DFT results

| Compound | Space group | Case | Method | Remark | Result |
|---|---|---|---|---|---|
| Cu3Au-type Pt3V | - | Rh_Pt, 1/24 substitution | DFT (r2SCAN) | doubtful | electronic DOS in a window of about ±0.4 eV centered on the Fermi energy 0.874 states/eV per atom; spin polarization near EF 60.79 %; net spin magnetization integrated over the cell 9.547 Bohr magnetons; maximum atom-resolved spin moment 1.768 Bohr magnetons |
| ordered In0.8Ga0.2P0.8As0.2 | I-4m2, #119 | - | DFT (r2SCAN) | - | unit cell dimension a 4.132 Å; c 29.41 Å |